Formula & Case & Method & Remark & Result \\
\hline
clean Si(111)-(2×2) adatom reconstruction & reaction In(CH3)3(g) → In(CH3)2* + CH3* (dissociative adsorption; In(CH3)2 goes to the Si rest atom and CH3 to the Si adatom) at an adatom and the nearest rest atom (bare Si and bare Si), 1.54 nm² cell & rev-vdW-DF2//r2SCAN+rVV10 & not checked against measurements & ΔE$_{ads}$ before reaction (negative if bound) -1.05 eV; energy of reaction, from isolated reactants to product -2.58 eV \\
orthorhombic-phase (100) Hf$_{0.5}$Zr$_{0.5}$O$_2$ on top of a-SiO$_2$ & O vacancy with 2 Al in place of Zr and Hf beside it (charge -2; 0.8 Å into the orthorhombic Hf0.5Zr0.5O2 from the interface; nearest its centre are Al at 1.9 Å, O at 1.9 Å and Al at 2.2 Å) in a stack & PBEsol on HSE06 geometries & atoms' shifts narrowly missed their lab check; one small model of the interface; the alloy is an ordered stand-in; includes a wider rearrangement of the stack; atoms move off their sites & initial-state contribution to the defect-induced O 1s binding-energy shift ΔE$_B$ of an individual atom 3.7 Å from the defect center (algebraically lower of 2 distinct shifts at that distance) -0.45 eV; mean initial-state O 1s core-level shift (CLS) in binding energy due to the defect for 2 atoms at 3.7 Å from its centre (higher in value of 2 inequivalent sets there) -0.20 eV; defect-induced initial-state ΔE$_B$(Si 2p) for one atom at a distance of 3.8 Å from the defect center -0.37 eV; defect-induced initial-state ΔE$_B$(Zr 3d) for one atom at a distance of 4.0 Å from the defect center -1.36 eV; defect-induced initial-state ΔE$_B$(Hf 4f) for one atom at a distance of 4.0 Å from the defect center -0.18 eV; defect-induced initial-state ΔE$_B$(Hf 4f) for one atom at a distance of 4.7 Å from the defect center -0.35 eV \\
Ga$_2$O$_3$ in the amorphous phase & Ga atom (bonded to 4 O; to 6 O without the defect; 3.90 Å from the defect) at interstitial H (charge -1; as a hydroxyl; nearest metals Ga at 2.4 Å, Ga at 2.6 Å, Ga at 2.6 Å, Ga at 2.7 Å and Ga at 2.8 Å) & HSE06 on r2SCAN geometries & such values missed their lab check; a learned potential made the glass; metals trap two of the electrons; includes a lasting rearrangement of the glass & NQCC C_Q for Ga-71 28.8 MHz \\
uncovered (0001) face of ruthenium & gain peak (mostly the symmetric C-H stretch of CH2 bonded to C and Zn) in the infrared difference spectrum (after less before, reacting groups only, field normal to the surface, 20 cm-1 line width) of the step ZnEt2 → ZnEt* + Et*, 1.0 nm² cell & r2SCAN+rVV10 & not checked against measurements; the product may have lower forms & IR intensity gain per cell, expressed as a single line of equal peak height 8.9 km/mol \\